optPBE-vdW run on orthorhombic Ag₂In (Pnma), (001) face, 13.2 Å film finished: work function = 4.32 eV
GGA-PBEsol run on HfWO4 (I41md), (110) surface, 9.6 Å film finished: work function = 4.37 eV
DFT-LDA run on orthorhombic Fe₃Ni₄ (Immm), (010) face, 8.8 Å film finished: work function = 4.49 eV
DFT-LDA run on orthorhombic Ir₂Rh (Immm), (001) face, 12.1 Å film finished: work function = 4.87 eV
r2SCAN meta-GGA run on Mg8Pt2Ni (C2/m), (110) surface, 4.3 Å film finished: work function = 2.98 eV
GGA-PBEsol run on monoclinic Ti₂NiAs (P2₁/m), (010) face, 3.6 Å film finished: work function = 4.03 eV
v2-sregTM run on cubic CoSe₂ (Fd3̄m), (001) face, 4.8 Å film finished: work function = 5.03 eV
HSE06 hybrid DFT run on FeB-type ZrGe, (001) face, 13.4 Å film finished: work function = 3.69 eV
r2SCAN+SOC run on tetragonal Ba₅Mg₄Ga (P4/mmm), (101) face, 8.1 Å film finished: work function = 2.67 eV
mBEEF run on monoclinic Ca₂AlF₈ (C2/m), (100) face, 8.8 Å film finished: work function = 8.25 eV
HSE06 hybrid DFT run on LaAuCu2, (11-20) film, about 9 Å thick (on the ordered crystal's own axes) (remark: doubtful: this k-mesh is coarse for a metal) finished: work function = 3.67 eV
N12 run on rhombohedral TaVMoC₂ (R3m), (112̄0) face, 4.5 Å film finished: work function = 3.52 eV
GGA-PBEsol run on Ni2SnSb (P-6m2), (11-20) surface, 3.9 Å film finished: work function = 4.52 eV
HSE06 hybrid DFT run on Hf3RhCu2, (110) film, about 9 Å thick ({110} on the underlying cubic axes), with Ni for the outermost Cu finished: work function = 4.02 eV
DFT-LDA run on rhombohedral Sc₄Ag₂ZnGa (R3̄m), (112̄0) face, 7.1 Å film finished: work function = 4.05 eV
r2SCAN+SOC run on AgTeF6 (Fm-3m), (001) surface, 8.6 Å film finished: work function = 6.55 eV
DFT-LDA run on rhombohedral BaPd₂Ga (R3̄m), (112̄0) face, 8.8 Å film finished: work function = 3.42 eV
BEEF-vdW run on TaRu2 (I41/amd), (001) surface, 12.0 Å film finished: work function = 5.02 eV
HSE06 hybrid DFT run on tetragonal Hf₃MoRu₂ (P4/mmm), (110) face, 6.8 Å film finished: work function = 4.42 eV
DFT-LDA run on monoclinic Hf₂ZrTiN₄ (C2/m), (010) face, 6.3 Å film finished: work function = 3.03 eV
HSE06 hybrid DFT run on tetragonal YZnGa₃ (I4mm), (100) face, 12.5 Å film finished: work function = 4.07 eV
DFT-LDA run on Ca2PdIn (P4/mmm), (110) surface, 7.4 Å film finished: work function = 3.39 eV
HSE12s run on hexagonal AuInBi (P6₃mc), (112̄0) face, 9.0 Å film (remark: doubtful) finished: work function = 3.85 eV
HSE06 hybrid DFT run on tetragonal FeCoGa (I4mm), (100) face, 7.1 Å film (remark: doubtful) finished: work function = 3.56 eV